DFT results

* cubic BN, point defect Ag$_\text{B}$: hybrid DFT (HSE06) (remark: this charge state isn't settled) r$_{min}$(Ag–N), charge state q = -2 1.94 Å, silver displacement from the lattice site in the -2 charge state 0.01 Å